First-principles data

[rev-vdW-DF2//r2SCAN+rVV10] amorphous Si2N2O with 1.7 NH2, 3.4 OH and 3.4 NH per nm², etch step (*O)SiF3 + HCl(g) → *OH + SiClF3(g) (HCl breaking the last Si-O back bond; once the site has reacted with 2 HF; the site also has a dative bond to *NH2), at the Si that starts bonded to F at 1.64, F at 1.64, F at 1.67, N at 1.75 and O at 1.77 Å, whose 1.77 Å bond breaks, 1.18 nm² cell (remark: r2SCAN+rVV10 missed its lab check on barriers; a higher saddle may lie on the way; its edge-sharing tetrahedra may be unusually reactive; one patch of a glass that a learned potential made; one site of one small amorphous model; the reference surface relaxed to a lower form; the surface is metastable, as it has a lower form): ΔETS vs. isolated reactants = 2.13 eV